Compound & Symmetry & System & Method & Remark & Top optical phonon [cm⁻¹] \\
\hline
As2OSeS & P1 & - & rVV10 & without LO-TO splitting & 657 \\
Sc$_3$Pb & P6$_3$/mmc & - & PBEsol & without LO-TO splitting & 239 \\
Au$_3$Zn$_2$Al & Cmmm & at a pressure of 5 GPa & PBEsol & without LO-TO splitting & 274 \\
NaAgYInI$_6$ & R3 & (0001) plane strained biaxially by -2% & HSE06 & without LO-TO splitting & 162 \\
Ga$_5$N$_2$As$_2$Sb & R3m & (0001) plane strained biaxially by -1% & PBEsol & doubtful: differences from other cells or methods may come from unequal k-meshes, smearings or other settings; without LO-TO splitting & 591 \\
TaS2IBr & P-1 & - & rVV10 & without LO-TO splitting & 541 \\
AgSi$_2$P$_3$ & Imm2 & - & PET-OMat-S+D3(BJ) (machine-learned potential) & without LO-TO splitting & 526 \\
Sr$_2$Sc$_3$InO$_8$ & Cm & (100) plane strained biaxially by +1.5% & HSE06 & without LO-TO splitting & 644 \\
SrBePH & P3m1 & fixed CaBePH cell & PET-OMAD-S (machine-learned potential) & without LO-TO splitting & 1441 \\
TaNbGe$_2$Si$_2$ & Amm2 & - & PET-MAD-S 1.6 (machine-learned potential) & without LO-TO splitting & 292 \\
Co2Sn3 & P-3m1 & - & HSE06 & without LO-TO splitting & 234 \\
Pt2AuCu & P4/mmm & - & PBEsol & without LO-TO splitting & 235 \\
L12 Ni3Co & Pm-3m & +1.6% biaxial strain in the (001) plane & PET-OMat-S (machine-learned potential) & without LO-TO splitting & 272 \\
NbCrCo & Imma & at 3 GPa & r2SCAN & without LO-TO splitting & 336 \\
TaNb$_4$Mo & Cmmm & +2% [100] uniaxial strain & PBEsol & without LO-TO splitting & 231 \\
CGe$_5$Si$_2$ & Pmm2 & - & r2SCAN & without LO-TO splitting & 587 \\